With PBEsol, we obtain for polar o-phase HfO2 with Ce on 6.25% of cation sites, the dopants occupying neighbouring cation planes one after another, perpendicular to the Pca2_1 c axis (mechanically free Hf30Ce2O64 cell, single-domain switching by way of Pbcm, oxygen traversing the cation layers) (remark: the same calculation in r2SCAN+rVV10 missed its lab check; real films switch at far lower fields) a forward-switching intrinsic Ec, from the steepest gradient of the energy–polarization path of 17.0 MV/cm and an intrinsic coercive field from the maximum slope of the switching path, backward of 17.0 MV/cm.
Calculations on wurtzite GaN with Zn on 12.5% of the cation sites and Si on 12.5% of the cation sites (stress-free, one quasi-random Ga36Zn6Si6N48 cell, single domain) with r²SCAN+rVV10 (remark: not checked against measurements) yield a stiffness matrix element C11 of 356 GPa, a stiffness matrix element C12 of 135 GPa, a stiffness matrix element C13 of 101 GPa, a stiffness matrix element C33 of 393 GPa and a stiffness matrix element C44 of 94 GPa.